Calculated properties

LuHgSn in No. 216 / SevenNet-0 (machine-learned potential) / E_f: -0.37 eV per atom
Al3AsSb2 in I-4m2 / DFT (LDA) / average electron effective mass: 0.14 m_e
Sc2H3Br3 in No. 155 / r²SCAN+D3(BJ) / harmonic mean of the directional hole effective masses: 0.524 m_e
MnAl in No. 221, with the lattice vectors of MnFe / revTPSS / net spin moment: 0.89 μB/atom
alpha-CdIn2Se4 / HSE06@PBE / calculated lowest direct bandgap: 1.686 eV; vs experimental value: smallest direct gap = 1.64 eV (α, optical absorption)
Ge2HfNbO6 in No. 107, external pressure of 6 GPa / MS2 / density of electronic states g(E) within roughly 0.2 eV on either side of the Fermi level: 0.260 states/eV per atom
MoAl in No. 67 / DFT-r2SCAN / V/N: 15.5 Å^3/atom
Hf3SSe5 in No. 156, external pressure of 4 GPa / PBE+D3(BJ) / volume strain εV: -8.271 %
Hg3Mg3SeTe5 in P3m1 / DFT-r2SCAN / harmonic mean of the directional hole effective masses: 0.211 m_e
rock-salt TiC, ε_biax = +1.5% in the (001) plane, all other strains zero / MEAM (force field) / lowest optical phonon frequency at Γ (imaginary shown as negative): 684.7 cm^-1
Ti2TaPd3Ge3 in No. 38 / DFT-PBE / E_f: -0.58 eV per atom
CoFeNi6 in No. 225 / MEAM (force field) / polycrystalline shear modulus in the Voigt-Reuss-Hill approximation: 86.60 GPa / Young's modulus E in the Hill approximation: 225.3 GPa / elastic stiffness coefficient c11: 260.4 GPa / elastic stiffness coefficient c12: 152.8 GPa / elastic stiffness coefficient c44: 119.2 GPa